DFT results

Crystal	Symmetry	System	Theory	Ionisation energy [eV]
NiPtHf2Si2 (11-20) surface	#160	8.3 Å film	hybrid DFT (HSE06)	4.15
CdPb5S6 (10-10) surface	#164	10.7 Å film	DFT (PBEsol)	4.88